An isolated sheet of MgI2 (magnesium diiodide) was studied in LDA, where its calculated max. energy gap near EF equals 3.592 eV and its calculated energy gap between occupied and unoccupied states equals 3.592 eV.